First-principles data

interstitial H near the interface of amorphous ZrO2 on amorphous Al2O3 (3.3 Å into the amorphous ZrO2 from interface 1, bonded to 1 O at charge +1, bonded to 2 Zr at charge -1) was studied in DFT-HSE06 (remark: one site in one model; shallow levels aren't counted), where its energetically favored charge state with the Fermi level at the top of the valence band of amorphous ZrO2 equals 1 e and its stable defect charge for the Fermi level at the bottom of the conduction band of amorphous ZrO2 equals -1 e.